DFT results

a ruthenium dioxide (101)/InGaN2(110) [wurtzite (10-10)] stack was studied in r2SCAN+rVV10, where its shortest distance across equals 1.92 Å and its interface dipole equals 0.29 eV.
Within r2SCAN+rVV10, a LaPd3(111)/SrCaGe(100) stack is found to have a shortest distance across of 2.50 Å and an interface dipole of 1.51 eV.
Within r2SCAN+rVV10, a HoTl(100)/tristrontium silicate (101) stack is found to have a shortest distance across of 2.05 Å and an interface dipole of 1.83 eV.
a ZrMo2(100)/magnesium silicon arsenide (101) stack was studied in r2SCAN+rVV10, where its shortest distance across equals 2.49 Å and its interface dipole equals -0.33 eV.
a gold(111)/SrCaGe(100) stack was studied in r2SCAN+rVV10, where its shortest distance across equals 2.38 Å and its interface dipole equals 2.93 eV.
Within r2SCAN+rVV10, P42/n Nb3Si(100) on Fm-3m SrO(100) is found to have a shortest distance across of 2.04 Å and an interface dipole of 2.41 eV.
a VIr3(110)/gadolinium scandate (100) stack was studied in r2SCAN+rVV10, where its shortest distance across equals 1.81 Å and its interface dipole equals 0.74 eV.
Within r2SCAN+rVV10, Fm-3m LaMg3(111) on Pa-3 RuTe2(111) is found to have a shortest distance across of 2.53 Å and an interface dipole of -2.49 eV.
a niobium phosphide (103)/antimony trisulfide (101) stack was studied in r2SCAN+rVV10, where its shortest distance across equals 2.48 Å and its interface dipole equals -0.02 eV.
Within r2SCAN+rVV10, an iron platinum (100)/Sr3BiN(110) stack is found to have a shortest distance across of 2.97 Å and an interface dipole of 3.21 eV.
P6/mmm TiB2(10-12) on Pmn21 AgCd2GaS4(100) was studied in r2SCAN+rVV10, where its shortest distance across equals 1.86 Å and its interface dipole equals -1.24 eV.
a molybdenum monocarbide (10-10)/strontium nitride iodide (0001) stack was studied in r2SCAN+rVV10, where its shortest distance across equals 3.44 Å and its interface dipole equals 0.34 eV.